{"formula": "RbAuSe", "sg": "Cmcm, orthorhombic", "xc": "r²SCAN+rVV10", "net moment [μB per atom]": 0.00}
{"formula": "LuSc22MoSe24S24", "sg": "P1", "xc": "HSEsol", "remark": "the magnetic order is undecided", "net moment [μB per atom]": 0.04}
{"formula": "Zn4Ti3O10", "sg": "C2/c, monoclinic", "xc": "DFT-HSE06", "net moment [μB per atom]": 0.00}
{"formula": "Al2GeO5", "sg": "Pnma", "xc": "DFT-r2SCAN", "net moment [μB per atom]": 0.00}
{"formula": "ZrRe4N8", "sg": "P6_3/mmc, hexagonal", "xc": "DFT-r2SCAN", "net moment [μB per atom]": 0.00}
{"formula": "Cu2PdMoTe4", "sg": "P-42m", "xc": "DFT-r2SCAN", "net moment [μB per atom]": 0.00}
{"formula": "MnV2O7", "sg": "Pa-3", "xc": "r²SCAN+U", "net moment [μB per atom]": 0.00}
{"formula": "Mg4InO4N", "sg": "I4/m, tetragonal", "xc": "DFT-HSE06", "net moment [μB per atom]": 0.00}
{"formula": "BaCu2GeSe4", "sg": "P3121", "xc": "DFT-r2SCAN", "net moment [μB per atom]": 0.00}
{"formula": "BiCu6O8", "sg": "Fm-3m", "xc": "DFT-r2SCAN", "net moment [μB per atom]": 0.00}
{"formula": "KGdSnO4", "sg": "P-42_1m, tetragonal", "xc": "DFT-r2SCAN", "remark": "the magnetic order is undecided", "net moment [μB per atom]": 0.00}
{"formula": "GaHf2NTe2", "sg": "P-3m1, trigonal", "xc": "DFT-r2SCAN", "net moment [μB per atom]": 0.00}